First-principles data

RbPuO3Cl (P21/m)
functional: r2SCAN+U
magnitude of m<sub>s</sub>(Pu) with SOC: 1.53 Bohr magnetons
total spin magnetic moment with spin-orbit coupling: 1.85 μB per formula unit